PdTiZr [No. 107], Hf substituting for Ti, site fraction 1/9 by r²SCAN-L -> electronic DOS in a window of about ±0.4 eV centered on the Fermi energy 0.799 states/eV per atom
Bi2ScCa [No. 166], Sb substituting for Bi, site fraction 1/14 by HSE06 -> electronic DOS in a window of about ±0.4 eV centered on the Fermi energy 0.442 states/eV per atom
2H-TaS2 [No. 194], Bi substituting for Ta, dopant: Bi, 5.56% by mBEEF (remark: doubtful: the cells may differ in a second way, such as a distortion that only some of them made, so their differences needn't come from the stated change) -> electronic DOS in a window of about ±0.4 eV centered on the Fermi energy 0.501 states/eV per atom
In5Cu [No. 140] by rMS-RPBEl -> electronic DOS in a window of about ±0.4 eV centered on the Fermi energy 0.376 states/eV per atom